Simulation summary

optB86b-vdW run on zincblende GaSb (F-43m), (001) plane strained biaxially by +1% finished: E_strained − E_unstrained = 1.292 meV per atom, ⟨σ∥⟩ (tension positive) = 0.729 GPa
TM run on Al4N3As (P3m1), at 3 GPa finished: volume per atom = 12.7 Å³ per atom
r2SCAN run on SrCaYAgSe4 (P2/m), -1.6% biaxial strain in the (001) plane finished: lowest zone-centre optic mode frequency (negative when imaginary) = 19.39 cm⁻¹, one-third of the trace of the high-frequency dielectric tensor = 6.167, mean long-wavelength refractive index = 2.483
RPA@r2SCAN run on rocksalt CsI finished: energy relative to the CsCl-type phase = 14.90 meV per atom